Calculated properties

Formula	Space group	System	expt.	Functional	Remark	Result
WCoNi2	I4/mmm	(100) surface, 5.2 Å film	-	r2SCAN-L	-	electron work function 4.72 eV
YSc₄N₅	I4/m	(100) face, film thickness 10.8 Å	-	LDA	-	CBM depth below vacuum 3.61 eV
BaBi2O4	R-3m	sheet, 1 layer	-	TASK	-	VBM depth below vacuum 4.49 eV
RhCo2Ni3Al6	P4mm	Ga substituting for Al (site 4 of 6), 1 in 24	-	PBEsol	doubtful	total magnetic moment per cell 1.218 μ_B
VO₂(R)	-	-	-	PBEsol+SOC	-	DOS near EF (about ±0.2 eV) 0.513 states/eV per atom; largest local magnetic moment (spin contribution) 1.028 μ_B; maximum magnitude of the site-projected orbital moment 0.023 μ_B
GaSeS	P1	neutral Ga vacancy defect (next to 2 S and 2 Se), 36 atoms per supercell	-	PBEsol	-	calculated HOMO-LUMO gap 0.000 eV
NaCd₂InS₄	I4̄2m	-	-	PBEsol	-	orientationally averaged effective hole mass (harmonic average) 0.441 mₑ; Hill-averaged shear modulus GH 13.14 GPa; polycrystalline Young's modulus (Hill) 36.15 GPa; c11 61.78 GPa; c12 43.27 GPa
Mg₃Hg₂ZnTe₆	P3m1	Se substitutional on Te (next to 4 Hg), substituted fraction x = 1/18	-	r2SCAN	-	a-axis lattice constant 4.540 Å; lattice parameter c 22.27 Å; average nearest-neighbor distance at the 4-coordinate dopant site 2.697 Å; volumetric strain based on volume per atom -1.024 %
Ti₄MnRh₃	P4/mmm	-	-	PBEsol	-	lowest q = 0 optical phonon frequency ν_opt (minus sign if imaginary) 64.15 1/cm
Rh3Sn4	R-3m	(10-11) surface, 10.5 Å film	-	HSE06	-	calculated E_gap 0.00 eV
IrPt₄Pd₃	I4/mmm	-	-	PET-OMat-S (machine-learned potential)	-	lowest q = 0 optical phonon frequency ν_opt (minus sign if imaginary) 75.88 1/cm
Fe₁₁Si₅	Pm3̄m	Ge substitutional on Si (site 2 of 3), substituted fraction x = 1/10	-	r2SCAN	doubtful: the cell isn't fully relaxed	DOS near EF (about ±0.4 eV) 0.762 states/eV per atom; DOS spin polarization near EF -28.26 %; total magnetic moment per cell 40.03 μ_B; largest local magnetic moment (spin contribution) 2.720 μ_B
ZrTi₅C₆	P3̄m1	vanadium substitutional on Ti (site 1 of 3), x_V = 20%	-	MS-B86bl	-	DOS near EF (about ±0.4 eV) 0.227 states/eV per atom
KNa₂PO₃S	Cm	neutral S vacancy defect, 32-atom supercell, referenced to the pure elements	-	LDA	doubtful: it includes the strain energy of another functional's geometry	defect formation enthalpy ΔHf 3.35 eV
Bi₂S₂Te	R3̄m	isolated sheet, layer count 1	-	HSE06+D3	-	VBM depth below vacuum 6.61 eV
TaPd₂	Immm	Pb substitutional on Ta, substituted fraction x = 1/9	-	PBEsol	-	substitutional energy 1.69 eV
marcasite-type OsTe₂	-	-	-	HSE06	-	calculated Eg^dir 1.593 eV
Ca₂MgAu	P4/mmm	(110) face, film thickness 7.6 Å	-	SG4	doubtful: it includes the strain energy of another functional's geometry	surface energy γ 0.68 J/m²
PbB₂O₃F₂	P31m	isolated sheet, layer count 1	-	LDA	-	calculated Eg^dir 4.239 eV
Na₃BiO₄	P2/c	(110) face, film thickness 8.5 Å	-	r2SCAN	doubtful: the cell's symmetry or starting geometry may have kept it from a lower structure	surface energy γ 1.35 J/m²
BaSrY2F10	C2/m	-	-	HSE06	-	calculated E_gap 8.42 eV
ordered Ba₀.₅Sr₀.₅Si₂	P2/m	-	-	WC	doubtful: it includes the strain energy of another functional's geometry	ΔH_mix relative to BaSi₂ (P3̄m1) and SrSi₂ (P3̄m1) 3.750 meV atom⁻¹
PdPt5Cu4	P2/m	-	-	r2SCAN	doubtful: it includes the strain energy of another functional's geometry	ΔEf -0.07 eV per atom
Fe	Fm-3m	(111) surface, 5.9 Å film	-	PBEsol	-	DOS near EF (about ±0.2 eV) 1.794 states/eV per atom; DOS spin polarization near EF 35.33 %
ordered Cd₀.₆Hg₀.₄S₀.₄Te₀.₆	Cm	(010) face, film thickness 4.4 Å	-	r2SCAN	-	calculated Eg^dir 2.022 eV
chalcopyrite CuGaTe₂	-	Pt substitutional on Ga, substituted fraction x = 1/8	-	SevenNet-0 (machine-learned potential)	-	substitutional energy 0.34 eV
MgF2	Pbcn	(010) surface, 8.3 Å film	bulk MgF2 (P42/mnm): optical gap 11.8 eV (single crystal, approximate one-photon absorption edge)	sX-LDA	-	calculated E_gap 8.78 eV
cubic ZnS	-	Nb substitutional on Zn, substituted fraction x = 1/16	-	PBEsol	-	substitutional energy 2.86 eV
Sc10BC	C2/m	-	-	PET-MAD-S 1.6 (machine-learned potential)	-	θD from elastic constants 361.0 K
Nb4MoSi3	C2/c	Cr substituting for Mo, 1 in 4	-	PBEsol	-	substitutional energy 0.21 eV
Ti₃IrCo₂	P4/mmm	(101) face, film thickness 8.4 Å	-	PBEsol+DMFT	-	largest local d moment surviving at long times in the paramagnet 0.654 μ_B; instantaneous d-shell moment (maximum over sites) 1.647 μ_B; quasiparticle mass renormalization 1.606
ordered Mg₀.₄Cd₀.₆S₀.₆Se₀.₄	R3m	-	-	r2SCAN	-	volume per atom 25.7 Å3/atom